Simulation summary

ordered PtTe0.5Se1.5 [Pmc21] was studied in r2SCAN (remark: doubtful: it includes the strain energy of another functional's geometry), where its energy of mixing from PtTe2 and PtSe2 in the Pnma structure equals -13.20 meV/atom.